Computed values

formula  symmetry  case  method  remark  mean outward displacement of first-shell atoms from the defect site [Å]  largest host-atom relaxation distance [Å]
AlSb  Cmc21  neutral Sb-on-Al antisite, under +1.2% of biaxial strain in the (11-20) plane, 32-atom cell  PBE  -  0.268  0.316
MgZnTe₂  No. 31  neutral missing magnesium atom (VMg), 32-atom host supercell  PBE  -  -0.210  0.258
GeSi2  C2/m  neutral Si vacancy (site 3 of 4), 72-atom cell  r²SCAN  -  -0.555  2.219
willemite-II trisilicon tetranitride  -  neutral missing silicon atom (VSi), 28-atom host supercell  PBEsol  -  0.121  0.158
BaRuNiAs₂  No. 119  neutral missing ruthenium atom (VRu), 25-atom host supercell  r²SCAN  -  -0.166  0.175
SiGe  P1  neutral Ge vacancy (next to 1 Ge and 3 Si), 36-atom cell  PBEsol  -  -0.262  0.323
Ga₂AlAs₃  No. 1  neutral missing gallium atom (VGa) (site 2 of 4), 24-atom host supercell  PBEsol  -  -0.214  0.268
Ge₃Si₅  No. 160  neutral missing silicon atom (VSi) (site 5 of 5), 32-atom host supercell  PBEsol  -  -0.053  0.466
Mg₂GeSiN₄  No. 4  neutral missing magnesium atom (VMg) (site 2 of 2), 32-atom host supercell  PBEsol  -  0.152  0.229
chalcopyrite-type zinc germanium diphosphide  -  neutral missing germanium atom (VGe), 32-atom host supercell  PBE  -  -0.117  0.122
TiCuAl  No. 156  neutral copper antisite on the titanium site (CuTi), 27-atom host supercell  PBE  -  -0.015  0.103
GaIn2P2As  P3m1  neutral Ga vacancy, 24-atom cell  LDA  -  -0.224  0.443
HfPtSe₄  No. 164  neutral platinum antisite on the selenium site (PtSe) (next to 3 Hf), 24-atom host supercell  rev-vdW-DF2  -  -0.104  0.138
LuGa₃  No. 221  neutral gallium antisite on the lutetium site (GaLu), 32-atom host supercell  r²SCAN  -  -0.062  0.062
SnSi₇  No. 115  neutral tin antisite on the silicon site (SnSi) (site 2 of 4), 32-atom host supercell  PBE  -  0.157  0.160
LaMnSi  P4/nmm  neutral Si vacancy, 24-atom cell  PBE  -  -0.048  0.088
InGa₃Se₂S₂  No. 156  neutral sulfur antisite on the indium site (SIn), 32-atom host supercell  PBE+D3(BJ)  -  0.145  0.986
SnGe7  P3m1  neutral Sn-on-Ge antisite (site 2 of 7), 32-atom cell  PBEsol  -  0.110  0.164
Cu₃Al  No. 11  neutral missing copper atom (VCu) (next to 5 Al and 7 Cu), 32-atom host supercell  PBEsol  -  -0.024  0.174
Fe₂Pt₃Ni₃  No. 25  neutral platinum antisite on the iron site (PtFe) (site 2 of 2), 32-atom host supercell  PBEsol  -  0.043  0.109
HfTiS₃Se  No. 156  neutral missing sulfur atom (VS) (site 2 of 3), 24-atom host supercell  PBE+D3(BJ)  -  0.036  0.038
lead zirconate titanate 50/50  No. 25  neutral missing oxygen atom (VO) (next to 2 Zr), 30-atom host supercell  PBE  -  0.028  0.156
TiVCo₂Si₂  No. 31  neutral titanium antisite on the vanadium site (Ti_V), 24-atom host supercell  PBE  -  0.015  0.050
ScInAlN₃  No. 156  neutral missing scandium atom (VSc), 24-atom host supercell  LDA  -  0.107  0.124
InGaAsSb  No. 160  neutral missing indium atom (VIn), 28-atom host supercell  PBEsol  -  -0.355  0.364
magnesium chromite  No. 227  neutral missing magnesium atom (VMg), 28-atom host supercell  r²SCAN  not the ground state  0.135  0.135
L10 PdPt  No. 123  neutral missing palladium atom (VPd), 32-atom host supercell  r²SCAN  -  -0.063  0.100
In₂PAs  No. 25  neutral missing phosphorus atom (VP) (site 3 of 3), 24-atom host supercell  PBE  -  -0.092  0.912
Pt₃TeS₃Se₂  No. 8  neutral selenium antisite on the sulfur site (SeS) (site 1 of 3), 27-atom host supercell  PBE+D3(BJ)  -  0.027  0.036
MoReS₃Se  No. 156  neutral missing rhenium atom (VRe), 24-atom host supercell  PBE+D3(BJ)  -  -0.101  0.160
TaNbCo₄  No. 216  neutral missing cobalt atom (VCo), 24-atom host supercell  PBE  -  -0.064  0.072
Mg4SSe2Te  Cm  neutral S vacancy, 32-atom cell  r²SCAN  -  -0.176  0.323